Calculated properties

formula; symmetry; case; functional; remark; result
K₂Zn(H₂P₂O₇)₂·2H₂O; P1̄, triclinic; holes; r2SCAN + spin-orbit coupling; The holes are so heavy that they may hop rather than move in bands, which the calculation assumes; "Seebeck coefficient S at T = 300 K and doping concentration 1e+18 cm⁻³ 712 uV/K; Seebeck coefficient S at T = 300 K and doping concentration 1e+19 cm⁻³ 514 uV/K; Seebeck coefficient S at T = 300 K and doping concentration 1e+20 cm⁻³ 315 uV/K; Seebeck coefficient S at T = 300 K and doping concentration 1e+21 cm⁻³ 116 uV/K"
GaTaO₄; Pnc2, orthorhombic; -; r²SCAN; -; "phonon frequency ω of the mode with the highest Raman intensity 744 cm⁻¹; percent area of the most intense Raman band 16; Raman efficiency of the strongest peak 100 ×10⁻⁹ per cm per sr; Raman efficiency (total) 620 ×10⁻⁹ per cm per sr; Tr(ε_∞)/3 4.70"
Ti₄AuInN₂; P6̄m2, hexagonal; -; r²SCAN; -; "plasma energy ħω_p along a 3.6 eV; c-axis plasma frequency 2.5 eV"
Mg2InPN4; Pmn21; at 600 K; r²SCAN; -; "lattice thermal conductivity 13 W/m-K; κ_lat without phonon-isotope scattering 13 W/m-K; κ_lat (grain size 100 nm) 6.1 W/m-K; phononic thermal diffusivity 4.1 mm²/s; constant-volume heat capacity 3.07 MJ/(m³ K); heat-capacity-weighted anharmonic phonon linewidth as a percentage of frequency 1.4"